Calculations on a Li atom occupying a Mg lattice site in MgZn7Se8 in F-43m (ordered alloy, at the chemical-potential limit that minimizes the defect formation energy, μ_Li = -2.13 eV and μ_Mg = -2.91 eV referenced to the elements) with r2SCAN with HSE06 band edges + a hydrogenic model with r2SCAN's band mass (remark: not checked against measurements) yield a formation energy at the VBM for charge state 0 of 1.10 eV.